Within optB88-vdW, a neutral Pt vacancy (site 1 of 5) in Pt5S4Se6 (space group P1) (30-atom cell) (remark: doubtful) is found to have a density of states within about 0.4 eV of the Fermi level of 0.284 states/eV per atom.

Pb(Al) (site 1 of 3) in D023 Al₃Zr (on 1 of 30 sublattice sites) was studied in LDA, where its density of states within about 0.4 eV of the Fermi level equals 0.273 states/eV per atom.

Ge₂SiC (space group R3m, #160) was studied in optB88-vdW, where its density of states within about 0.4 eV of the Fermi level equals 0.121 states/eV per atom.

PdPt₃Si₄ (space group Pm, #6) (biaxially strained by +1.5% in the ordered crystal's own (010) plane) was studied in LDA, where its density of states within about 0.4 eV of the Fermi level equals 0.255 states/eV per atom.

Within LDA, AlTaTiC (space group P3̄m1, #164) is found to have a density of states within about 0.4 eV of the Fermi level of 0.322 states/eV per atom.

Within PBEsol, BiGa (space group P4/nmm, #129) is found to have a density of states within about 0.4 eV of the Fermi level of 0.363 states/eV per atom.

face-centered cubic Ir was studied in LDA, where its density of states within about 0.4 eV of the Fermi level equals 0.938 states/eV per atom.

The (001) surface plane of β-tin Si (thickness t = 4.0 Å) was studied in LDA, where its density of states within about 0.4 eV of the Fermi level equals 0.455 states/eV per atom.

Mo₃NbS₅Se₃ (space group P3m1, #156) was studied in SCAN, where its density of states within about 0.4 eV of the Fermi level equals 0.193 states/eV per atom.

Within RPBE, WTi (space group Cmmm, #65) is found to have a density of states within about 0.4 eV of the Fermi level of 1.198 states/eV per atom.

Within PBE+D4, Ba₃N (space group P6₃/mcm, #193) is found to have a density of states within about 0.4 eV of the Fermi level of 0.875 states/eV per atom.

TaTiCN (space group R3m, #160) was studied in PBE, where its density of states within about 0.4 eV of the Fermi level equals 0.339 states/eV per atom.

Within PBEsol, SnZrNb₂O₈ (space group I4̄2m, #121) is found to have a density of states within about 0.4 eV of the Fermi level of 0.413 states/eV per atom.

Pt₃S₂Se₄ (space group P3m1, #156) was studied in optB88-vdW, where its density of states within about 0.4 eV of the Fermi level equals 0.220 states/eV per atom.

Within optB88-vdW, neutral V(Ti) in C49 TiSi₂ (space group Cmcm, #63) (cell size N_atoms = 30) is found to have a density of states within about 0.4 eV of the Fermi level of 0.290 states/eV per atom.

Au₂LiMg₃ (space group P3̄m1, #164) was studied in PBE, where its density of states within about 0.4 eV of the Fermi level equals 0.282 states/eV per atom.

B(C) (site 1 of 3) in SnSi₄C₃Ge₂ (space group Cm, #8) (doped with 16.7% boron) was studied in PBE, where its density of states within about 0.4 eV of the Fermi level equals 0.190 states/eV per atom.

Neutral Se(W) in VWS₂Se₂ (space group P3m1, #156) (cell size N_atoms = 24) was studied in vdW-DF-cx, where its density of states within about 0.4 eV of the Fermi level equals 0.500 states/eV per atom, its spin polarisation near the Fermi level equals -10.08 %, its net spin moment of the cell equals 2.583 μB and its largest spin moment on one atom equals 0.624 μB.

Within r2SCAN, Ta substituting for Hf (site 1 of 2) in Ca3Hf3Sn2C2 (space group P-4m2) (16.7% Ta) is found to have a density of states within about 0.4 eV of the Fermi level of 0.412 states/eV per atom.

cubic ReO₃ was studied in PBE (remark: doubtful: the k-mesh, or the interpolation on it, may be too coarse), where its density of states within about 0.4 eV of the Fermi level equals 0.260 states/eV per atom.

Within PBEsol, Br(S) (next to 6 Zr) in WZrCS (space group P6̄m2, #187) (on 1 of 8 sublattice sites) is found to have a density of states within about 0.4 eV of the Fermi level of 0.434 states/eV per atom.

RuCePO (space group P4/nmm, #129) was studied in PBEsol, where its density of states within about 0.4 eV of the Fermi level equals 1.099 states/eV per atom, its spin polarisation near the Fermi level equals 45.66 % and its largest spin moment on one atom equals 0.483 μB.

Mn(Ni) in AlNi (space group R3̄m, #166) (on 1 of 16 sublattice sites) was studied in PBE, where its density of states within about 0.4 eV of the Fermi level equals 0.528 states/eV per atom, its spin polarisation near the Fermi level equals -5.27 %, its net spin moment of the cell equals 3.122 μB and its largest spin moment on one atom equals 2.816 μB.

hcp Li (space group P63/mmc) was studied in LDA, where its density of states within about 0.4 eV of the Fermi level equals 0.470 states/eV per atom.